First-principles data

Compound	Symmetry	System	Functional	Result
C18H16Cl2N4O2Se2	P-1, no. 2	-	rVV10	frequency of the lowest Γ-point optical mode (negative values denote imaginary frequencies) 52.77 1/cm
rhombohedral SnCdO3	-	+2.4% uniaxial strain along [1-100]	DFT (r2SCAN)	energy relative to the unstrained structure 4.059 meV per atom; uniaxial tensile stress (negative in compression) 4.182 GPa